DFT results

* CuInAsO₅ (space group P4/nmm): r2SCAN+rVV10 formation energy from the elements -1.14 eV/atom
* La₂VTe₄ (space group Pnma): r2SCAN+rVV10 volume per atom 31.1 A^3/atom
* Mn₂Ni₂GeSi (space group Pmc2₁): DFT (r2SCAN) volume per atom 12.6 A^3/atom
* YNi₄PSe₄ (space group R-3m): r2SCAN+rVV10 volume per atom 18.6 A^3/atom